Calculated properties

formula, symmetry, system, functional, remark, result, expt.
SnGeSi4O12, C2, -, GGA-PBEsol, -, maximum phonon frequency at Γ (simulation cell) 1146 cm-1, -
Ti7WC4, R3m, "neutral C interstitial, 24-atom cell", r²SCAN, -, DOS within ~0.4 eV of EF 0.467 states/eV per atom, -
Ni (001), Fm-3m, d_slab = 8.8 Å, MACE-MPA-0 (machine-learned potential), -, surface energy γ 3.28 J/m^2, Ni (Fm-3m): mean surface energy = 2.28 J/m²
SnCN2H5I3, Amm2, -, LDA, -, E_form -0.58 eV atom⁻¹, -
ordered W0.5Mo0.5C, Pmm2, "neutral C self-interstitial (C_i), relative to the pure elements, supercell of 32 atoms", LDA, doubtful: it includes the strain energy of another functional's geometry, formation enthalpy 4.05 eV, -
tetragonal Pt2Si (100), -, d_slab = 3.9 Å, GGA-PBEsol, -, mean nearest-neighbour (NN) spacing 2.410 angstrom; distance between the top and bottom atomic planes of the slab 1.948 angstrom; minimum nearest-neighbour distance 2.410 angstrom, -
Lu4S5O, C2, "substitutional As on the S site (As_S) (site 3 of 3), with 20% arsenic", mBJ, doubtful, computed largest eigenvalue gap in the neighborhood of the Fermi level 1.123 eV, -
Mo2STe3, P3m1, "neutral Te vacancy (site 2 of 3), 24-atom cell", LDA, -, computed electronic gap between occupied and empty levels 0.133 eV, -
Sc2Pb (10-10), P63/mmc, d_slab = 13.3 Å, GGA-PBE, -, mean nearest-neighbour (NN) spacing 3.010 angstrom; distance between the top and bottom atomic planes of the slab 11.94 angstrom; minimum nearest-neighbour distance 2.958 angstrom, -
AlPb (100), C2/m, d_slab = 10.6 Å, GGA-PBEsol, -, mean nearest-neighbour (NN) spacing 2.978 angstrom; distance between the top and bottom atomic planes of the slab 8.296 angstrom; minimum nearest-neighbour distance 2.847 angstrom, -
MnFePt (11-20), P3m1, d_slab = 5.1 Å, LDA, doubtful, work function Φ 5.18 eV, -
AlBN2, Pmc21, "neutral N vacancy (V_N) (next to 2 Al and 2 B), relative to the pure elements, supercell of 64 atoms", GGA-PBEsol, -, formation enthalpy 4.60 eV, -